Calculated properties

crystal & symmetry & method & mean atomic volume [Å³/atom] \\
\hline
CsRbTl2BrCl5 & Imm2 & MACE-MPA-0 (machine-learned potential) & 37.7 \\
InGaAsSb & R3m & PET-MAD-S 1.6 (machine-learned potential) & 28.6 \\